Calculated properties

Formula & Case & Functional & Remark & Adsorption energy before reaction (negative if bound) [eV] & Reaction energy with both reactants and products at infinite separation [eV] & Reaction energy from separated reactants to adsorbed products, before desorption [eV] & Desorption energy E$_{des}$ (gaseous product) [eV] \\
\hline
H-covered Si(001)-2×1 with unrebonded SB steps & reaction Ge2H6(g) + H* → GeH3* + GeH4(g) (exchange with a surface group; the molecule's Ge atom gives one of its own H atoms to the leaving group, and takes the surface's) at a surface Si atom at a step's edge, 4.73 nm² cell & r²SCAN+rVV10 & not checked against measurements & -0.32 & 0.00 & -0.20 & 0.20 \\